Simulation summary

## monoclinic Ge₂PtSe₃S₃ [Cm]
rSCAN results
calculated band gap: 0.58 eV